Calculated properties

crystal  symmetry  method  result
Ca2Ni3IrGa4  #115  r2SCAN  plasma frequency 4.19 eV; rms Fermi velocity 4.98 ×10⁵ m/s; resistivity times mean free path 14.8 ×10⁻¹⁶ Ω m²; lowest plasma frequency 3.53 eV; highest plasma frequency 4.48 eV; resistivity times mean free path along best axis 12.8 ×10⁻¹⁶ Ω m²
K2H2Se  C2/c  r2SCAN shifted to the HSE06 gap  refractive index at long wavelengths 1.82; electronic permittivity 3.29; refractive index at 589 nm 1.89; birefringence at long wavelengths 0.049; birefringence at 589 nm 0.062; Abbe number 16
Pd2GaBi  #59  r2SCAN  absorption of a small sphere in water (400 to 700 nm) 17 μm²/μm³; absorption of a small sphere in water (700 to 1350 nm) 4.4 μm²/μm³
SrAu5  #216  r2SCAN  field gradient Vzz (Sr) 0.00 ×10²¹ V/m²